At the r²SCAN on HSE06 geometries level, the complex formed by nitrogen substituting for oxygen and an aluminum monovacancy in theta-aluminum oxide (charge -1, spin 1/2, on the Al site with 4 O at a mean 1.77 Å and the O site with 3 Al at a mean 1.79 Å, about C1 symmetry, nucleus: O with 4 Al at 1.90 to 1.95 Å, 2.59 Å from the atom with the most spin) (remark: this charge is never the stable one) shows an eQV_zz/h at the ¹⁷O nucleus of 2.64 MHz and a net unpaired spin inside the atomic Voronoi polyhedron of 0.022 electrons.
At the r²SCAN on HSE06 geometries level, titanium substituting for hafnium in zircon-type hafnium orthosilicate (charge -1, spin 1/2, about D2d symmetry, nucleus: O with 1 Si at 1.63 Å and 2 Hf at 2.11 to 2.25 Å, 4.35 Å from the atom with the most spin, mean of 8 alike) (remark: the sign means little, as η is near 1) shows an eQV_zz/h at the ¹⁷O nucleus of -2.65 MHz.
At the r²SCAN on HSE06 geometries level, S on O's site next to S on O's site in beta-Ga2O3 (C2/m) (charge +1, spin 1/2, on the O site with 3 Ga at a mean 1.91 Å and the O site with 3 Ga at a mean 1.91 Å, about Ci symmetry, nucleus: O with 4 Ga at 1.87 to 2.12 Å, 2.88 Å from the atom with the most spin, mean of 2 alike) (remark: this charge is never the stable one) shows an eQV_zz/h at the ¹⁷O nucleus of -1.81 MHz and a net unpaired spin inside the atomic Voronoi polyhedron of 0.016 electrons.
According to r²SCAN on HSE06 geometries, technetium substituting for zirconium in monoclinic zirconium dioxide (charge 0, spin 3/2, about C1 symmetry, nucleus: O with 1 Tc at 1.94 Å and 2 Zr at 2.07 to 2.18 Å, 1.94 Å from the atom with the most spin) has an eQV_zz/h at the ¹⁷O nucleus of -2.98 MHz and a net unpaired spin inside the atomic Voronoi polyhedron of 0.123 electrons.